First-principles data

With BLYP, we obtain for TaW6Ru [P4/mmm] (remark: doubtful: it includes the strain energy of another functional's geometry) an enthalpy of formation of 0.07 eV atom⁻¹.